formula	space group	case	method	remark	result
monoclinic Ge2PtSe6	C2/m, monoclinic	-	LDA	doubtful: it includes the strain energy of another functional's geometry	formation energy -0.27 eV atom⁻¹
orthorhombic RbNa2H3	Immm, orthorhombic	-	PBEsol	doubtful	electron effective mass 0.65 mₑ
thortveitite (scandium pyrosilicate)	-	ε_[001] = +1%, uniaxial	r²SCAN+D3(BJ)-ATM	without LO-TO splitting	ω_max(Γ) 1162 1/cm
trigonal Pd3PtAg2S6	P-3m1, trigonal	at a pressure of 16 GPa	r2SCAN	-	theoretical bandgap 0.23 eV
rhombohedral Sc2OS	R-3m, rhombohedral	-	HSE06	-	average DOS within approximately ±0.2 eV of the Fermi level 0.103 states/eV per atom
RhAsTe	P213	-	r2SCAN	-	lowest optical phonon frequency at Γ (imaginary shown as negative) 105.4 1/cm; birefringence Δn (n_e − n_o) 0.000
tetragonal Ca2OTe	I-42d, tetragonal	-	TM	-	electron effective mass 0.27 mₑ
cubic BaSr3Te4	Pm-3m, cubic	-	PBEsol+D3	-	theoretical smallest direct gap 1.815 eV
cubic Rh3Ir	Pm-3m, cubic	+3% uniaxial deformation along [001], cell otherwise fixed	HSE06	-	theoretical bandgap 0.00 eV
tetragonal Au3ZnAl2	P4/mmm, tetragonal	-	MACE-MPA-0 (machine-learned potential)	-	G_VRH 18.48 GPa; Young's modulus E in the Hill approximation 52.65 GPa; elastic modulus C11 130.5 GPa; elastic modulus C12 111.3 GPa; elastic modulus C13 107.8 GPa; elastic modulus C33 133.2 GPa
hexagonal Ti6In2P	P-62m, hexagonal	-	MS-PBEl	-	formation energy -0.49 eV atom⁻¹
tetragonal BiGaO2S	P4mm, tetragonal	-	MGGAC	-	electron effective mass 0.32 mₑ
tetragonal CsRbAgCl7	I-4m2, tetragonal	-	r2SCAN	doubtful: the cell and its end members may not have kept one structure	mixing enthalpy with respect to I4/mmm Cs2AgCl7 and I4/mmm Rb2AgCl7 0.679 meV atom⁻¹
tetragonal ScZrRuCu	P4mm, tetragonal	-	r²SCAN+rVV10	-	atomic volume 16.9 Å³/atom
Al2PAs	P-4m2	at 4 GPa	PBEsol on HSE06 bands+SOC	-	300 K electron mobility averaged over x, y and z 810.0 cm² V⁻¹ s⁻¹; electron mobility (⊥ c, 300 K) 679.0 cm² V⁻¹ s⁻¹; c-axis component of the electron mobility tensor at 300 K 1072 cm² V⁻¹ s⁻¹; hole mobility μ_h at 300 K (averaged over directions) 179.4 cm² V⁻¹ s⁻¹; μ_h in the basal plane at 300 K 187.2 cm² V⁻¹ s⁻¹
trigonal TiTaAlC	P-3m1, trigonal	-	PET-OMAD-S (machine-learned potential)	-	atomic volume 13.9 Å³/atom